compound  symmetry  system  method  remark  axial hyperfine parameter b of ⁹¹Zr (defined by A∥ = a + 2b) [MHz]
ZrSiO4  I41/amd  Y on Zr's site next to Y on Zr's site, charge -1, spin 1/2, about Cs symmetry, nucleus: Zr with 8 O at 2.12 to 2.30 Å, 4.1 Å from the atom with the most spin  r2SCAN on HSE06 geometries  the isotropic part lacks core polarization; in a test radical the isotropic part was over 25% off the all-electron value  -0.24